First-principles data

Q: What does OFR2 give for TiTaGaC [P-3m1]?
A: The ΔEf is -0.73 eV/atom.

Task: estimate the r2SCAN+rVV10 result for rhombohedral Au₃SSe₃V [R3m, #160].
Answer: ΔEf -0.24 eV/atom